First-principles data

K2EuGeSe5 (space group P21/c) was studied in AM05, where its m$_{spin}$(Eu) equals 6.71 Bohr magnetons.